Within CCSD(T)//ωB97X-D3(BJ), the gas-phase ion-pair formation e⁻ + TaCl2(NMe2) → TaCl2⁻ + NMe2⁺ + e⁻ (remark: not checked against measurements; a ground state's spin is unsure; the ion is taken intact, though it has a lower isomer) is found to have a thermochemical threshold at 0 K of 11.42 eV. Be-doped zincblende Al0.75Sc0.25N (12.5% cation substitution) with charge-compensating vacancies on 4.17% of the N sites (stress-free, one quasi-random Al30Sc12Be6N46 cell) was studied in r²SCAN+rVV10 (remark: not checked against measurements), where its unit-cell parameter a equals 4.462 angstrom. A Ga atom (bonded to 4 O at 1.80 to 1.89 Å) in a-InGaZnO (In:Ga:Zn = 1:1:4) (defect-free, quenched sample 3) was studied in r2SCAN (remark: such values missed their lab check; a learned potential made the glass), where its NQCC C_Q for Ga-71 equals 10.5 MHz and its EFG asymmetry parameter η equals 0.86. the gas-phase reaction cyclo[C(CH2CH3)CH2CH2CH2CH2CH] → cyclo[C(CH2CH3)CHCH2CH2CHCH] + H2 was studied in r²SCAN+rVV10//PBE0-D3(BJ) (remark: not checked against measurements), where its molar reaction enthalpy at 298 K equals 115.6 kJ mol⁻¹. Within ωB97M-V/SMD//B3LYP-D4 with no outer waters, aqueous [Cu(CH3S)(H2O)2] (distorted T-shaped, singlet, ligand bound by 1 thiol S; ligand, in any protonation state: methanethiolate) is found to have a HOMO energy of -7.638 eV, an ε_LUMO (orbital may be diffuse) of 0.613 eV, a continuum solvation energy of -105.8 kJ mol⁻¹ and a total dipole moment of 11.08 D. Within HSE06 on r²SCAN+rVV10 geometries, 6.25 cat.% Sr-doped monoclinic (P21/c) ZrO2 with charge-compensating vacancies on 3.12% of the oxygen sites and the dopants filling consecutive cation planes perpendicular to the c axis of the polar phase (stress-free, Zr30Sr2O62 cell) (remark: not checked against measurements) is found to have a ΔE_HOMO relative to the polar Pca2_1 phase, aligned at the anions of 0.01 eV and an E_CBM − E_CBM(polar Pca21 phase), aligned at the anions of 0.12 eV. Rh(PF3)4* dissociation into Rh(PF3)3* and PF3* on Rh(111) was studied in harmonic transition-state theory on rev-vdW-DF2 (remark: this method missed its lab check on barriers; a bond is so stretched that an adsorbate may be little more than its pieces), where its lg(k_rev/s⁻¹) at 300 °C, site-normalised, unit coverages equals -3.3. Within HSE06 ΔSCF on r²SCAN+rVV10 geometries, an N atom (in C6H19HfInN3O2; bonded to 2 C and Hf; one of 2 alike) of the adsorbed product of the step In-O-H* + Hf(NMe2)4 → In-O-Hf(NMe2)3* + HNMe2 (earlier: InMe3 binds at O-H and loses Me as CH4, then H2O replaces the grafted group's Me with OH, releasing CH4 (twice)) on α-cristobalite SiO2(101) with 4.9 single silanols per nm² (coverage 0.61 per nm²) (remark: not checked against measurements; the product may have lower forms) is found to have a shift of the nitrogen 1s binding energy from that of nitrogen bonded to 2 C and one Hf in tetrakis(dimethylamino)hafnium vapour of 0.73 eV. A Si atom (in Cl5Si2; bonded to 3 Cl and Si) of reacted Si2Cl6 (split into Cl5Si2 (on Co) and Cl (on Co and Si)) on CoSi2(111) (bare, Si-Co-Si termination) (coverage 0.91 per nm²) was studied in r²SCAN+rVV10 (remark: other products may be lower), where its shortest Si–Cl bond equals 2.04 angstrom, its Si-Cl bond length (max) equals 2.06 angstrom, its Si-Si bond distance equals 2.41 angstrom and its height above the topmost non-hydrogen atom of the adsorbate-free surface equals 3.4 angstrom. Within r2SCAN, an O atom (bonded to 2 In, 1 Ga and 1 Zn; 3.90 Å from the defect) at interstitial H (charge +1; as a hydroxyl; nearest metals In at 2.5 Å, In at 2.6 Å, In at 2.7 Å, In at 2.9 Å and In at 3.1 Å) in amorphous In-Ga-Zn oxide (In:Ga:Zn = 10:1:1) (remark: not checked against measurements; a learned potential made the glass; includes a lasting rearrangement of the glass; without the cell's charged background, about 0.2 eV higher per unit of positive charge; with the core hole its sign may differ) is found to have an O 1s XPS binding energy shift (initial-state approximation) referenced to the mean of all O sites in the defect-free film of 0.13 eV and a ΔEB(O 1s, initial state) with respect to the same site in the defect-free cell of -0.18 eV. Within r²SCAN-D4//ωB97X-D3(BJ), dissociative ionization of gas-phase SiCl2(NH2)2 by electron impact to give SiCl(NH2)2⁺ + Cl + 2e⁻ (remark: not checked against measurements) is found to have a thermochemical threshold at 0 K of 11.11 eV. A Zn atom (bonded to 5 O at 1.93 to 2.26 Å) in low-density amorphous InGaZnO4 (5.53 g/cm³) (defect-free, quenched sample 5) was studied in LAK on r²SCAN geometries (remark: such values missed their lab check; a learned potential made the glass), where its ⁶⁷Zn NQCC (C_Q) equals 25.2 MHz. Within r2SCAN, wurtzite AlN with Mg on 16.7% of the cation sites and Sn on 16.7% of the cation sites (stress-free, one quasi-random Al32Mg8Sn8N48 cell, single domain) (remark: not checked against measurements) is found to have a stiffness coefficient C11 of 329 GPa, a stiffness coefficient C12 of 122 GPa, a stiffness coefficient C13 of 98 GPa, a stiffness coefficient C33 of 308 GPa and a stiffness coefficient C44 of 96 GPa. Within ωB97X-D3(BJ), gaseous SiH2(thf) (name: dihydrido(tetrahydrofuran)silicon) is found to have a Si partial atomic charge (Hirshfeld) of -0.06 e, a lowest Hirshfeld charge of any monatomic H ligand on the Si centre of -0.14 e, a highest net Hirshfeld charge among H atoms bonded only to the central Si of -0.13 e and a Hirshfeld charge on the tetrahydrofuran ligand of 0.33 e. Within a collision-limit estimate on CCSD(T)//PBE0-D3(BJ) with Lindemann falloff, the gas-phase reaction SiClI3 → SiClI2 + I (remark: not checked against measurements) is found to have a log k upper limit (base 10, k in s⁻¹) at 300 °C and 100 Pa N2 of -9.9. (0001)-oriented WZ AlN between two shorted SrRuO3(001) electrodes terminated by SrO planes (8 cation planes thick, cubic perovskite SrRuO3 strained to fit the film, abrupt single-domain model) was studied in r²SCAN+rVV10 (remark: not checked against measurements; an electrode reconstructed; carriers spilled into the film in r2SCAN+rVV10, so barriers and fields reflect a pinned band edge, not the interface), where its Pz(mid-film structure) − Pz(layered hexagonal) at zero field equals 116.4 μC/cm² and its mid-film electric displacement equals 104.2 μC/cm². An O atom (bonded to 4 In; 3.13 Å from the defect) at interstitial H (charge -1; as a hydroxyl; nearest metals In at 2.6 Å, In at 2.6 Å, In at 2.8 Å, In at 2.9 Å and In at 3.0 Å) in amorphous In2O3 was studied in r2SCAN (remark: such values missed their lab check; a learned potential made the glass; it may ionize in a larger cell; metals trap two of the electrons, and in HSE06 such forms are almost never as stable as charge +1; includes a lasting rearrangement of the glass), where its ¹⁷O quadrupole coupling constant (C_Q) equals -2.32 MHz and its EFG asymmetry parameter η equals 0.45. Ni(CH3N(CH2)CH2CH(CH3)O) adsorbed on Ni-terminated δ-Ni2Si(100) (axes b < a < c) was studied in optB88-vdW//rev-vdW-DF2 (remark: the same calculation in rev-vdW-DF2 missed its lab check), where its formation energy (reference states: Ni(s), CH4(g), NH3(g), H2O(g), H2(g)) equals 3.46 eV. Within r2SCAN, P on Si's site in VSi2 in P6222 (remark: not checked against measurements) is found to have a relative formation energy of P (most stable site = 0) under extreme V-rich conditions, at which a native defect forms at no energy cost of 0.00 eV, a relative formation energy of P (most stable site = 0) under extreme Si-rich conditions, at which a native defect forms at no energy cost of 0.00 eV and a formation energy relative to the most stable P site, at the midpoint of the chemical potential range of 0.00 eV. Within r²SCAN-D4/SMD//B3LYP-D4, the attack of the F⁻ ion on Si(SiH3)3–Cl (a cluster mimicking halogen-etched silicon) with Si–Cl bond cleavage under aqueous conditions (6 further explicit waters, etchant at 1 mol/L, associative path) (remark: this method missed its lab check; no saddle was found, so a constrained structure stands in for it) is found to have a free energy of the Si–F bond-forming transition state TS1 relative to the isolated reactants at 25 °C of 25.1 kJ mol⁻¹ and a ΔG_TS2 relative to the free reactants (Si-Cl breaking, T = 25 °C) of 34.5 kJ mol⁻¹. Within r2SCAN, the bcc W(110) / 4 atomic planes of bcc Mo(110) / bcc W(110) junction (listed from the bottom up, strained by up to 0.4%, close-packed rows parallel) (remark: an idealized interface) is found to have an interlayer separation d (Mo/upper W) of 2.23 angstrom and a shortest Mo–W(upper) distance of 2.74 angstrom. a neutral Cl atom interacting with a neutral Sc atom in vacuum (lowest electronic state found, positive if the Sc end is positive) was studied in scalar-relativistic r²SCAN, where its μ(R = 1 Å) equals 1.11 D, its μ(R = 1.1 Å) equals 0.88 D, its μ(R = 1.2 Å) equals 0.19 D, its μ(R = 1.3 Å) equals 0.57 D, its μ(R = 1.4 Å) equals 0.90 D and its μ(R = 1.5 Å) equals 0.92 D. the appearance of O⁺ from gaseous SnO(OH)2 under electron impact (co-products: Sn(OH)2 + 2 e⁻) was studied in r²SCAN-D4//ωB97X-D3(BJ) (remark: not checked against measurements), where its thermochemical threshold at 0 K equals 16.22 eV. the gas-phase dissociation BH2(SiMe3)⁺ (rearranged) → BH2 + SiMe3⁺ was studied in ωB97M-V//ωB97X-D3(BJ) (remark: not checked against measurements), where its dissociation energy (T = 0 K) equals 1.58 eV. Within CCSD(T)//ωB97X-D3(BJ), the gas-phase protolysis WOCl4 + (CH3)2NNH2 → WO(CH3N(CH3)NH)Cl3 + HCl (remark: the same calculation in ωB97M-V missed its lab check on transition metals' reaction enthalpies) is found to have a ΔH of reaction at 298 K of -58.0 kJ mol⁻¹. cleavage of chlorine from surface-bound SiH3Cl, with SiH3 and Cl both staying adsorbed, on C54-TiSi2(111) terminated by silicon was studied in harmonic transition-state theory on rev-vdW-DF2 (remark: this method missed its lab check on barriers), where its lg(k_rev/s⁻¹) at 300 °C, site-normalised, unit coverages equals 7.1 and its base-10 logarithm of the reactive sticking coefficient at 300 °C equals -3.4. Within LC-ωPBE-D3(BJ)/SMD//B3LYP-D4, the aqueous cleavage of the Si-O bond of Si(OH)3-OSiH3 (a cluster model of SiO2) by OH⁻ (4 further explicit waters, etchant at 1 mol/L, associative path) (remark: this method missed its lab check) is found to have a complexation free energy at 25 °C (reactant complex minus separated reactants) of -20.3 kJ mol⁻¹, a Gibbs energy of activation for TS1 measured from the separated reactants (Si-O formation and H transfer, 25 °C) of 47.0 kJ mol⁻¹, a Gibbs free energy change for forming the intermediate adduct from the separated reactants at 25 °C of 8.2 kJ mol⁻¹, a ΔG_TS2 relative to the free reactants (Si-O breaking, T = 25 °C) of 33.2 kJ mol⁻¹ and a product-complex free energy at 25 °C, referenced to the free reactants of -12.8 kJ mol⁻¹. the aqueous cleavage of the Ge-H bond of GeH(GeH3)2-H (a cluster model of germanium) by OH⁻ with N(CH3)4⁺ (3 further explicit waters, etchant at 1 mol/L, its parts already together, an alternative to the lowest path found, direct path with no adduct) was studied in LC-ωPBE-D3(BJ)/SMD//B3LYP-D4 (remark: this method missed its lab check; ωB97M-V's barriers for Ge and SiGe are far above those from measured etch rates), where its maximum Gibbs energy rise from the reactants or any minimum to a later transition state at 25 °C equals 124.2 kJ mol⁻¹. Within PBE0-D3(BJ), gaseous BBr is found to have a B-Br bond distance, center to ligand of 1.889 angstrom, a q(B) of the central atom, IAO of -0.08 e and a Bader charge of the central B atom of 0.66 e. Within scalar-relativistic MP2, an isolated pair of neutral Ca and Tc atoms (lowest electronic state found, relative to the separate atoms) (remark: not checked against measurements; far from CCSD(T), as second order isn't enough) is found to have an E_int at R = 1.4 Å of 16.52 eV, an E_int at R = 1.5 Å of 9.457 eV and an E_int at R = 1.6 Å of 5.269 eV. Within PBEsol, silicon carbide in F-43m (in shear on (111) along [1-10], other stresses relaxed) (remark: not checked against measurements) is found to have an engineering shear strain at peak shear stress of 35 %. Within r²SCAN+rVV10, HCl(ads) on clean Ru(0001) (coverage 0.99 per nm², intact) (remark: at best metastable, as a reacted form is lower in r2SCAN+rVV10) is found to have a q_ads (Bader, net) of 0.03 e and an adsorbate-induced work-function shift, Δφ of -0.48 eV.